First-principles data

We ran SevenNet-0 (machine-learned potential) on Mg<sub>2</sub>Ba<sub>2</sub>As<sub>2</sub>O in No. 139 (remark: doubtful: it relaxed to a cell whose proportions differ from the given one's by over 8%) and found that its bulk modulus B<sub>0</sub> is 65 GPa.

We ran GGA-PBEsol on AgBaSiGe<sub>2</sub> in No. 107 and found that its bulk modulus B<sub>0</sub> is 70 GPa.